Computed values

Calculations on VW in Pm-3m with DFT (r2SCAN) yield a polycrystalline longitudinal elastic wave velocity v_l of 4.945 km/s, a polycrystalline transverse sound velocity of 1.995 km/s and a Debye temperature from elastic wave velocities of 276.4 K.
With DFT-PBEsol, we obtain for Zr₂CrMnFe₂ in No. 63 a polycrystalline longitudinal elastic wave velocity v_l of 5.723 km/s, a polycrystalline transverse sound velocity of 2.791 km/s and a Debye temperature from elastic wave velocities of 388.0 K.
Calculations on Ti₂CrRu in No. 225 with SevenNet-l3i5 (machine-learned potential) yield a polycrystalline longitudinal elastic wave velocity v_l of 5.885 km/s, a polycrystalline transverse sound velocity of 2.446 km/s and a Debye temperature from elastic wave velocities of 338.0 K.
With PET-MAD-S 1.6 (machine-learned potential), we obtain for L12 AgCu3 in Pm-3m a polycrystalline longitudinal elastic wave velocity v_l of 4.366 km/s, a polycrystalline transverse sound velocity of 2.173 km/s and a Debye temperature from elastic wave velocities of 308.9 K.